r2SCAN+rVV10 with HSE06 band edges gives P6_3mc AlN(10-10) deposited on Fm-3m NaI(100) a valence band step from the substrate to the film of -0.01 eV and a conduction band step from the substrate to the film of 1.17 eV.